DFT results

## cubic SiC (3C, F-43m) with 3.12% of the silicon atoms replaced by vanadium (1.5×10²¹ cm⁻³), periodically repeated neutral impurity with -42m point symmetry, at the pure host's r2SCAN lattice constants, SOC not included
LAK on r2SCAN geometries results
remark: not checked against measurements; another form is close in energy, and other methods may prefer it
ε̄_d(maj) − E_V of the V d level in the conduction band, majority spin: 3.28 eV
lower edge of the majority-spin V d band in the conduction band relative to the VBM: 2.59 eV
maximum energy of the majority-spin V d-like conduction-band resonance above E_VBM: 4.39 eV
majority-spin CB V d level occupation: 0.0 %
localization on V of the majority-spin V d level in the CB: 49 %